When MoCl5 adsorbed on a full inhibitor layer of bis(dimethylamino)dimethylsilane (bound by SiMe2(NMe2)2 → SiC4H12N* + C2H6N*; 1.1 per nm²), less one molecule per cell, on clean TiN(100) surface (1.78 nm² cell, gas at 10 Pa) is calculated with transition-state theory on r2SCAN+rVV10 (remark: not checked against measurements; with estimated vibrations), the log₁₀ of the equilibrium fractional surface coverage of the undissociated molecule at 400 °C, reactions excluded is 0.0. When *CH3C(O)CHC(CH2)O → *CH2C(O)CHC(CH2)O + *H over Ru(10-15) is calculated with harmonic transition-state theory on rev-vdW-DF2 (remark: this method missed its lab check on barriers), the decadic logarithm of the forward rate coefficient in s⁻¹ at 200 °C is 11.1, the decadic logarithm of the forward rate coefficient in s⁻¹ at 300 °C is 11.3, the decadic logarithm of the forward rate coefficient in s⁻¹ at 400 °C is 11.5 and the log10 of the backward rate constant in site⁻¹ s⁻¹ at 300 °C and unit coverages is 5.3. When In(NMe2)3 adsorbed on hydroxylated bixbyite In2O3(111), with 3.4 bridging OH per nm² (coverage 0.56 per nm², intact) is calculated with r2SCAN+rVV10 (remark: not checked against measurements; counts from the monomer, though the vapour can be largely dimers; at best metastable, as a reacted form is lower in r2SCAN+rVV10; a bond of the surface opens), the energy of adsorption, negative when adsorption is favorable is -3.32 eV. When the F_O defect in amorphous InGaZnO4 with a low mass density of 5.24 g cm⁻³ (at an O site originally bonded to Ga at 1.91 Å, Zn at 1.95 Å, In at 2.17 Å) is calculated with DFT-HSE06 (remark: a learned potential made the glass; not checked against measurements; one site in one model), the energy of the oxygen vacancy filling reaction with half a molecule of F2 (defect charge 0 unfilled and +1 filled, Fermi level at the conduction band minimum, negative if favoured) is -4.16 eV and the energy of the oxygen vacancy filling reaction with half a molecule of F2 (defect charge +2 unfilled and +1 filled, Fermi level at the conduction band minimum, negative if favoured) is -5.16 eV. When an O atom (bonded to 1 In and 2 Ga; 3.30 Å from the defect) at an O vacancy holding one H (charge -1; as H on metal; the missing O was bonded to 2 In and 1 Ga; nearest metals In at 1.4 Å, In at 1.9 Å, Ga at 2.2 Å, In at 3.4 Å and In at 3.4 Å) in amorphous In-Ga mixed oxide with a molar In-to-Ga ratio of 2:1 is calculated with DFT-r2SCAN (remark: not checked against measurements; a learned potential made the glass; metals trap two of the electrons, and in HSE06 such forms are almost never as stable as charge +1; without the cell's charged background, about 0.2 eV higher per unit of positive charge; with the core hole its sign may differ), the initial-state ΔBE(O 1s) vs. the O mean in the defect-free film is 0.04 eV and the ΔE_B(O 1s, initial state) with respect to the same site in the defect-free cell is -0.03 eV. When Hf(MeCp)2Me(OMe) adsorbed on Si(100)-(2×1), with one OH and one H on each dimer, and every OH on the same side of the row (coverage 0.42 per nm², intact) is calculated with ωB97M-V//r2SCAN+rVV10 (remark: not checked against measurements), the energy of adsorption, negative when adsorption is favorable is -1.03 eV. When the HCl-induced splitting of the Si–N bond in a water-solvated silicon nitride cluster (SiF3-NHSiH3) (3 further explicit waters, etchant at 1 mol/L, its parts already together, an alternative to the lowest path found, associative path) is calculated with PBE0-D3(BJ)/SMD//B3LYP-D4 (remark: this method missed its lab check; ωB97M-V's Si-N barriers are far below those from measured etch rates), the activation free energy at 25 °C (largest rise from the reactants or any earlier minimum) is 62.5 kJ mol⁻¹. When the reaction HF(g) → F(surface) + 1/2 H2(g) on iridium (111) surface, bare before adsorption, with 7.9 × 10¹⁴ F atoms/cm² adsorbed (0.76 nm² cell) is calculated with r2SCAN+rVV10 (remark: this method missed its lab check), the mean reaction energy between zero coverage and this coverage is 0.19 eV.